DFT results

| crystal | symmetry | method | remark | formation energy [eV per atom] |
|---|---|---|---|---|
| Pt3Te2 | R32 | SCAN+rVV10 | doubtful: it includes the strain energy of another functional's geometry | -0.34 |